First-principles data

- SnGe2SiO8 (Cmmm): r²SCAN ΔEf -2.07 eV atom⁻¹
- Cd4ZnSTe4 (R3m): r2SCAN+SOC (remark: doubtful: it includes the strain energy of another functional's geometry) ΔEf -0.58 eV atom⁻¹
- LaPtGe2Al (I4mm): r²SCAN ΔEf -0.86 eV atom⁻¹
- In2Ga2Se3Te (Cm): rVV10 ΔEf -0.45 eV atom⁻¹